Calculated properties

We ran PET-OMAD-S (machine-learned potential) on SnPbGe4 in Imm2 and found that its formation energy is 0.1 eV/atom.

When AuBiOSe in #129 (on the lattice of AgBiOSe) is calculated with r2SCAN+D3(BJ), the lowest optical phonon at the zone centre (negative if imaginary) is -93.53 cm⁻¹.

We ran HISS on Cs2NiF5 in P4/mmm and found that its longitudinal speed of sound in a polycrystal is 3.252 km/s, its transverse speed of sound in a polycrystal is 1.851 km/s and its elastic Debye temperature is 221.9 K.

When AlSn3Cu2 in #42 (-1.2% uniaxial strain along [010]) is calculated with r2SCAN meta-GGA, the density of states within about 0.2 eV of the Fermi level is 0.332 states/eV per atom, the energy relative to the unstrained cell is 0.874 meV/atom and the uniaxial stress, positive in tension is -1.194 GPa.